PBEsol run on tetragonal TaRu2Pt (I-4m2, tetragonal) finished: ⟨ρλ⟩ (orientational average) = 11.59 10⁻¹⁶ Ω m², in-plane ρ0 × λ (⊥ c) = 11.13 10⁻¹⁶ Ω m², ρ × λ parallel to the c axis = 12.64 10⁻¹⁶ Ω m², Hill-averaged Poisson ratio = 0.263, polycrystalline longitudinal sound velocity = 5.711 km s⁻¹, polycrystalline transverse sound velocity = 3.240 km s⁻¹
GAM run on hexagonal KGaSi (P-6m2, hexagonal) finished: calculated bandgap = 0.43 eV